Calculated properties

With r²SCAN, we obtain for Mg4Al11Ge4BN20 (P1) a highest piezoelectric coupling k² for thickness-shear vibration of 7.7 %, a maximum e31,f of 0.98 C m⁻² and a (e31,f²/ε)_max of 10.9 GPa. Calculations on monoclinic CsF₂NbO₂ (Pc, monoclinic) with GGA-PBEsol yield a highest piezoelectric coupling k² for thickness-shear vibration of 81.7 %, a maximum e31,f of 6.28 C m⁻² and a (e31,f²/ε)_max of 68.6 GPa. Calculations on monoclinic LiMgN₄WY (Pc, monoclinic) with GGA-PBEsol yield a highest piezoelectric coupling k² for thickness-shear vibration of 41.1 %, a maximum e31,f of 2.21 C m⁻² and a (e31,f²/ε)_max of 32.2 GPa. Calculations on orthorhombic K₂NaS₂SbSe₂ (Fmm2, orthorhombic) with r2SCAN+rVV10 yield a highest piezoelectric coupling k² for thickness-shear vibration of 60.0 %.